MgCdZnSnS4 (space group I-4); PET-OMAD-S (machine-learned potential) (remark: without LO-TO splitting); highest phonon wavenumber at q = 0 (without LO–TO splitting): 324 cm⁻¹
ScPtCo2 (space group P4/mmm); SevenNet-0 (machine-learned potential) (remark: doubtful: it relaxed to a cell whose proportions differ from the given one's by over 8%; without LO-TO splitting); highest phonon wavenumber at q = 0 (without LO–TO splitting): 199 cm⁻¹
Ca<sub>3</sub>Al<sub>3</sub>Sn<sub>2</sub>VO<sub>14</sub> (space group No. 150); MACE-MPA-0 (machine-learned potential) (remark: without LO-TO splitting); highest phonon wavenumber at q = 0 (without LO–TO splitting): 747 cm⁻¹
Fr<sub>2</sub>KInCl<sub>6</sub> (space group No. 225); PET-MAD-S 1.6 (machine-learned potential) (remark: without LO-TO splitting); highest phonon wavenumber at q = 0 (without LO–TO splitting): 285 cm⁻¹